First-principles data

compound & case & functional & remark & result \\
\hline
complex of one oxygen vacancy and 2 hydrogen atoms near the a-Al$_2$O$_3$/a-InGaZnO$_4$ interface & 0.7 Å into the a-InGaZnO$_4$ from interface 2 & r2SCAN meta-GGA & one site in one model; a lower structure may be missing; the passivant doesn't stay bonded at the defect; an unsure charge correction; its depth differs with its charge; not checked against measurements & passivation reaction energy referenced to H$_2$ molecules, with the Fermi level at mid-gap of amorphous InGaZnO$_4$ (negative = exothermic) -3.38 eV \\
Si_3≡Si• + H near the SiO$_2$/Si(001) interface & in the silicon, 0.8 Å away from interface 2 & r2SCAN meta-GGA & one site in one model; a lower structure may be missing; the same calculation in HSE06 missed its lab check & reaction energy ΔE for passivation with a reservoir of H$_2$ molecules (Fermi level in the middle of the silicon band gap, negative when exothermic) -1.09 eV \\
substitutional tin (Sn_Ga) with additional hydrogen near the a-SiO$_2$/a-InGaZnO$_4$ heterointerface & 0.2 Å into the a-InGaZnO$_4$ from interface 1 & HISS & one site in one model; not checked against measurements & passivation reaction energy referenced to H$_2$ molecules, with the Fermi level at mid-gap of amorphous InGaZnO$_4$ (negative = exothermic) -1.90 eV \\
V_O with added H near the a-HfO$_2$/a-InGa$_3$Zn$_2$O$_8$ interface & 2.0 Å into the a-HfO$_2$ from interface 1 & r2SCAN meta-GGA & one site in one model; includes a wider rearrangement of the stack; a lower structure may be missing; the passivant doesn't stay bonded at the defect; not checked against measurements & passivation reaction energy referenced to H$_2$ molecules, with the Fermi level at mid-gap of amorphous InGa$_3$Zn$_2$O$_8$ (negative = exothermic) -2.31 eV \\